Simulation summary

1. Al(iPr-amd)(CH$_{3}$)$_{2}$ adsorbed on Al-terminated Ni$_{2}$Al$_{3}$(10$\bar{1}$1), iPr-amd: N,N'-diisopropylacetamidinate: rev-vdW-DF2 (remark: some starts fell apart, so it may be short-lived) d(C_ads–Al_surf), shortest 2.07 Å, d(N_ads–Al_surf), shortest 2.04 Å, longest intra-adsorbate Al-C bond length 2.47 Å, largest C-C bond length inside the adsorbate 1.53 Å, Al–N bond length in the adsorbate 1.98 Å, longest intra-adsorbate C-N bond length 1.58 Å